Calculated properties

anisotropic Eliashberg theory in r2SCAN predicts that AsORuTh (P4/nmm, #129) has an anisotropic Eliashberg T_c (r2SCAN) of 7.4 K.